When In4GaAlN6 (Cm) is calculated with DFT (r2SCAN), the electron band mass is 0.11 mₑ.
We ran r2SCAN+rVV10 on fergusonite yttrium niobate (C2/c) (remark: doubtful) and found that its electron band mass is 1.49 mₑ.
When BaPbSn2O6 (Amm2) (+1% biaxial strain parallel to (001)) is calculated with DFT (r2SCAN), the electron band mass is 0.25 mₑ.
We ran DFT (PBE) on WMo3Te8 (Imm2) (remark: doubtful) and found that its electron band mass is 0.49 mₑ.
When In8TeSeS6 (Cm) (-1% biaxial strain parallel to (010)) is calculated with DFT (PBE) (remark: doubtful: the result may have an error that comes from the set-up or the analysis), the electron band mass is 0.37 mₑ.
When 21R-SiC (R3m) (-1% biaxial strain in the (0001) plane) is calculated with GFN1-xTB (tight binding), the electron band mass is 0.59 mₑ. In experiments on unstrained SiC (phase not stated), the electron mass is 0.6 m_e (mean value).
We ran LDA (VWN) on ScGaN2 (P3m1) (+4.5% biaxial strain parallel to (11-20)) and found that its electron band mass is 0.21 mₑ.
We ran DFT (PBEsol) on half-Heusler yttrium platinum antimonide (-1% biaxial strain parallel to (001)) and found that its electron band mass is 0.06 mₑ.